Simulation summary

orthorhombic RbInTe (Cmcm) was studied in optB88-vdW, where its theoretical band gap equals 0.00 eV.
tetragonal SmScSi (I4/mmm) was studied in PBEsol, where its density of states within about 0.2 eV of the Fermi level equals 4.100 states/eV per atom, its spin polarisation near the Fermi level equals 91.17 % and its largest spin moment on one atom equals 5.472 μB.
Within r2SCAN+D3(BJ), ZrMo2O8 (C2/m) (+1.6% uniaxial strain along [001], other dimensions held) is found to have a theoretical band gap of 3.32 eV.
Within PBEsol, tetragonal ordered Hf₀.₅Ti₀.₅Rh₃ (P4/mmm) is found to have a density of states within about 0.2 eV of the Fermi level of 0.915 states/eV per atom.
Within r2SCAN+D3(BJ), ZrSn2S4Se2 (Cm) (+0.8% uniaxial strain along [010]) (remark: doubtful) is found to have a hole mass (harmonic mean over directions) of 0.459 m_e.
triclinic FePt₃Ni₂ (P1) (P1 ordered phase) was studied in EAM (force field), where its bulk modulus equals 207 GPa.
trigonal AsS₂ (P-3m1) was studied in PBEsol, where its density of states within about 0.2 eV of the Fermi level equals 0.444 states/eV per atom.
Within HSE06, Fe3Pt2Pd (P4/mmm) (spins up-up-down) is found to have a net moment of 0.60 μB per atom.
monoclinic PbRuO₃ (P2₁/m) (under 8 GPa pressure) was studied in vdW-DF2, where its theoretical smallest direct gap equals 0.480 eV.
orthorhombic ScFeAl₂ (Cmcm) (magnetic moments reversed on every other (001) plane) was studied in r2SCAN, where its net moment equals 0.00 μB per atom.
Within HSE06+D3, triclinic selenium monosulfide (P1) is found to have a theoretical smallest direct gap of 3.062 eV.
tetragonal CeIrAl₄Sn₂ (P4/mmm) was studied in r2SCAN, where its net moment equals 0.14 μB per atom.